Simulation summary

ωB97M-V//r2SCAN+rVV10 predicts that the reaction imidazole* → imidazole at a full inhibitor layer of imidazole (bound by imidazole + OH* → C3H3N2* + H2O; 3.3 per nm²) on a-HfO2 slab with 6.7 surface OH per nm² (1.19 nm² surface unit cell) (remark: r2SCAN+rVV10 missed its lab check on layers' densities and losses; one patch of a glass that a learned potential made) has a ΔE_rxn to the separated products of 1.97 eV.

HSE06-D3(BJ)//r2SCAN+rVV10 predicts that the reaction Mo(C6H6)(C6H6·H)* + H2 → Mo(C6H6·H)(H2)* + C6H6 (with the co-reactant's H-H bond parted) on methylated amorphous SiO2 (a model of SiOCH), with 2.8 Si-CH3 and 1.4 OH per nm², carrying the product of O-H* + Mo(C6H6)2 → O-Mo(C6H6)(C6H6·H)* (1.45 nm² surface unit cell) (remark: not checked against measurements; one patch of a glass that a learned potential made; the slab may have a lower form) has a reaction energy including product desorption, relative to the separated reactants of 0.63 eV.

transition-state theory on optB88-vdW//r2SCAN+rVV10 gives the reaction GaMe3 → GaMe2* + Me* (GaMe3 = trimethylgallium) at a full inhibitor layer of aniline (bound by aniline → C6H6N* + ½ H2; 4.5 per nm²) on bare TiN(100) (1.78 nm² cell, gas at 10 Pa) (remark: not checked against measurements; from a constrained structure, not a true saddle; with estimated vibrations) a log k (base 10, k in s⁻¹) for the surface reaction from the adsorbed state at 250 °C of -12.0.

transition-state theory on r2SCAN+rVV10 gives tetrakis(dimethylamido)hafnium adsorbed on a full inhibitor layer of pinacolborane (bound by HBpin → BC6H12O2* + ½ H2; 2.7 per nm²) on bare W(110) slab (surface cell area 1.48 nm², p = 10 Pa) (remark: not checked against measurements; with estimated vibrations) a base-10 logarithm of the equilibrium fractional coverage of the intact adsorbate at 250 °C, without reactions of -8.7.

transition-state theory on optB88-vdW//r2SCAN+rVV10 predicts that the reaction RuO4 → RuO3* + O* at a full inhibitor layer of butyltrihydroxysilane (bound by Si(nBu)(OH)3 → SiC4H11O3* + ½ H2; 5.1 per nm²), less one molecule per cell, on bare Ru(0001) slab (surface cell area 1.57 nm², p = 10 Pa) (remark: not checked against measurements; from a constrained structure, not a true saddle; the adsorbed precursor is ionized, so this holds only at about one per cell; the reference layer relaxed to a lower form; the top may be a constrained point on the way into the layer; with estimated vibrations) has a lg(r_net / s⁻¹) per site, competing pathways excluded, T = 150 °C of 0.6, a lg(r_net / s⁻¹) per site, competing pathways excluded, T = 250 °C of 2.1 and a lg(r_net / s⁻¹) per site, competing pathways excluded, T = 350 °C of 2.0.

transition-state theory on r2SCAN+rVV10 predicts that bis(ethylcyclopentadienyl)ruthenium adsorbed on bare Cu(100) slab (surface cell area 1.01 nm², p = 10 Pa) (remark: crowded by its periodic images) has a base-10 logarithm of the equilibrium fractional coverage of the intact adsorbate at 250 °C, without reactions of -2.0.